Computed values

1. Mn diffusion along the Σ5 (210)[001] symmetric tilt grain boundary in fcc Cu: GGA-PBEsol (remark: the same calculation in r2SCAN missed its lab check) E(substitutional Mn) − E(most stable Mn state there) 0.00 eV, relative stability of the Mn_Cu–V_Cu pair (energy above the most stable Mn state there) 0.20 eV, relative energy of the Mn interstitial or interstitialcy, referenced to the most stable Mn state there 0.21 eV